With DFT-r2SCAN, we obtain for Cu2InSn (100) [Pmmn] (8.1 Å film) a mean nearest-neighbor separation of 2.571 Å, a separation of the film's two opposite outermost atomic planes of 6.284 Å and a smallest interatomic separation of 2.470 Å.
Calculations on SrLiSn [P-6m2] with DFT-r2SCAN yield an a-axis lattice constant of 5.068 Å, a lattice parameter c of 3.844 Å, a theoretical density of 4.143 g/cm3, a mean nearest-neighbor separation of 3.117 Å and an average distance from Li to its 3 nearest neighbors of 2.926 Å.